Within transition-state theory on optB88-vdW//r2SCAN+rVV10, the reaction O-H* + MoO2Cl2 → O-MoO2Cl* + HCl at a full inhibitor layer of trichloro(propyl)silane (bound by Si(nPr)Cl3 + H* → SiC3H7Cl2* + HCl; 2.7 per nm²), less one molecule per cell, on OH-terminated amorphous Al$_{2}$O$_{3}$ (7.2 OH nm⁻²) (A = 1.11 nm², P = 10 Pa) (remark: not checked against measurements; one patch of a glass that a learned potential made; the slab has a lower form; with estimated vibrations) is found to have a Arrhenius activation energy of desorption of the gaseous product (400 °C) of 0.56 eV and a log10 of the rate constant of desorption of the gaseous product in s⁻¹ (400 °C) of 12.0.